DFT results

orthorhombic Cu2 Ho2 O5 (space group Pna2_1) was studied in HSE (remark: 4f levels left out), where its calculated band gap equals 3.62 eV.
Within HSE, Mg14MnCrO16 (space group Pmmm) is found to have a calculated band gap of 2.59 eV.
tetragonal Ca1 Ni1 Sn3 (space group I4mm) was studied in r²SCAN, where its calculated band gap equals 0.00 eV.
Within HSE, LiCdTeI (space group R3m) is found to have a calculated band gap of 2.31 eV.
Within HSE, orthorhombic Ce1 Na1 Ni1 S3 (space group Cmcm) is found to have a calculated band gap of 0.00 eV.
Within HSE, alpha-cupric molybdate is found to have a calculated band gap of 3.78 eV.
BaAuAlGe2 (space group I4mm) was studied in r²SCAN, where its calculated band gap equals 0.00 eV.
Cr(OH)F (space group P212121) was studied in r2SCAN+U, where its calculated band gap equals 2.11 eV.
Within HSE, cubic Eu1 F6 In1 (space group Fm-3m) is found to have a calculated band gap of 5.07 eV.
Within HSE, triclinic As2 Ge1 O7 (space group P-1) is found to have a calculated band gap of 4.75 eV.
Within HSE, tetragonal C25H20Cl4O8S4Si (space group I-4) is found to have a calculated band gap of 4.03 eV.
Within GW (G0W0 from r2SCAN), cubic Br6 Dy1 Li1 Rb2 (space group Fm-3m) (remark: 4f levels left out) is found to have a calculated band gap of 6.94 eV.
tetragonal Ag1 Li1 O2 Pr2 Se2 (space group P-4m2) was studied in HSE (remark: 4f levels left out), where its calculated band gap equals 2.85 eV.
monoclinic Cl5 K1 Li1 Y1 (space group C2/c) was studied in r2SCAN+rVV10, where its calculated band gap equals 5.34 eV.
Within HSE, tetragonal Ca1 Cs1 F4 K1 (space group I4mm) is found to have a calculated band gap of 8.05 eV.
orthorhombic C4H6BF4LiO2 (space group P2_12_12_1) was studied in HSE, where its calculated band gap equals 7.47 eV.
Within HSE, HfTiSi2 (space group P21/m) is found to have a calculated band gap of 0.00 eV.
triclinic Br8 Cs1 H2 Mo1 (space group P-1) was studied in HSE, where its calculated band gap equals 1.12 eV.
tetragonal Ag1 La2 Pd3 Si4 (space group P-4m2) was studied in r²SCAN, where its calculated band gap equals 0.00 eV.
Within HSE, Rb2CaCeO4 (space group P2/m) is found to have a calculated band gap of 4.06 eV.
Within r²SCAN, orthorhombic Si6 Ta2 Ti1 (space group C222) is found to have a calculated band gap of 0.00 eV.
Within HSE, monoclinic Cu2 In2 S1 Te3 (space group C2) is found to have a calculated band gap of 0.99 eV.
monoclinic B1 Fe1 H2 O10 P2 Sr1 (space group C2/c) was studied in HSE, where its calculated band gap equals 3.92 eV.
Bi2CoSnO6 (space group P21/c) was studied in HSE, where its calculated band gap equals 3.79 eV.
Within r2SCAN+rVV10, tetragonal Cl6 Cs2 Cu1 I1 (space group I4/mmm) is found to have a calculated band gap of 0.34 eV.
Within HSE, monoclinic Cu1 Li1 Mn2 O6 (space group Cm) is found to have a calculated band gap of 2.07 eV.
Within HSE, tetragonal Br4 I2 Ti1 Tl2 (space group I4/mmm) is found to have a calculated band gap of 1.92 eV.
orthorhombic Cu1 O5 Se1 (space group P2_12_12_1) was studied in HSE, where its calculated band gap equals 2.36 eV.
As measured, As2Se2S (amorphous) has an optical gap of 1.62 eV (298 K, photon energy where absorption coefficient is about 8 cm-1, optical transmission). As2Se2S (space group R-3m) was studied in HSE, where its calculated band gap equals 0.86 eV.
monoclinic Ba1 Cl8 Na2 Pu1 (space group P2/m) was studied in HSE, where its calculated band gap equals 1.52 eV.
Within r²SCAN, Sc4Pd2CuAu (space group R-3m) is found to have a calculated band gap of 0.00 eV.
tetragonal Cs1 K1 Np1 O4 (space group I4mm) was studied in HSE, where its calculated band gap equals 3.45 eV.